crystal, symmetry, case, functional, remark, result
amorphous SiO2 with 1.4 free OH per nm², -, "one impact of a neutral 25 eV Ar atom, incident along the normal, aimed at a point 0.1 Å from the highest Si atom, on a line that passes 1.28 Å from O at the top and 1.96 Å from H 0.1 Å above the top, slab at 0 K, at the moment of the greatest force on the projectile", r²SCAN molecular dynamics, "the total energy wasn't well conserved; one trajectory, not a mean; a learned potential made the glass", kinetic energy (KE) of the impinging particle 5.20 eV
monoclinic HfO2, P21/c, "Ca on Hf's site next to W on Hf's site, charge -2, spin 1, about C1 symmetry, nucleus: O with 1 W at 1.97 Å, 1 Hf at 2.00 Å and 1 Ca at 2.34 Å, 1.97 Å from the atom with the most spin", DFT-HSE06, -, ¹⁷O principal hyperfine coupling constant (smallest in magnitude) 1.88 MHz; intermediate-magnitude principal value of the ¹⁷O hyperfine tensor -4.99 MHz; largest-magnitude principal value of the ¹⁷O hyperfine tensor 5.51 MHz; core spin-polarisation contribution to A_iso(¹⁷O) 1.86 MHz
H-terminated Si(100)-(2×1) (one H per dimer atom) after addition of 3.4 HF per nm², -, "recoil ejection of H from the surface, T = 0 K, cell area A = 1.18 nm², outward recoil ⊥ surface, H bound to 1 surface Si, height −1.92 Å relative to the topmost atom", PBEsol on r²SCAN geometries, the same calculation in r2SCAN missed its lab check on differences between elements' cohesive energies, energy cost of removing a neutral hydrogen atom with all atomic positions fixed 3.51 eV
corundum (aluminum oxide), -, "H–Mg defect pair (Hᵢ–Mg_Al), net spin moment: 1 μB for charge -1, 0 μB for charge -2, metastable defect configuration for charge -1", DFT-r2SCAN, one charge is never the lowest (negative U); the pair isn't bound at some charges, "mass-weighted displacement ΔQ between charge states -1 and -2 2.57 amu^½ Å; max. atomic displacement, -1/-2 0.29 angstrom"
elementary step *CH₃CH₂I → *CH₂CH₂I + *H on Ru(0001) in the presence of 1.9 adsorbed MeCp per nm², -, surface cell area 1.59 nm², r²SCAN+rVV10//rev-vdW-DF2, the same calculation in rev-vdW-DF2 missed its lab check on clean surfaces' barriers; the saddle is mainly another motion than the bond's breaking; the clean surface's cell may differ in width; the clean surface's value is doubtful; further bonds break past the saddle, "change in apparent activation energy relative to the clean surface, both measured from the gas phase 0.20 eV"
H₂O* → OH* + H* on acac-precovered Ir(211) (1.6 acac/nm²), -, "1.82 nm² cell, acac: acetylacetonate", harmonic transition-state theory on r²SCAN+rVV10//rev-vdW-DF2, "the same calculation in rev-vdW-DF2 missed its lab check on clean surfaces' barriers; the layer has a lower arrangement that the search missed; counts from the reactant's rearranged layer; the top may be too high, as its layer is in a higher form than the reactant's; the search may have missed a lower arrangement of the layer; any barrier to entering the layer is left out", "common logarithm of the reaction probability per surface collision from the gas phase at 300 °C, layer blocking not included -0.5"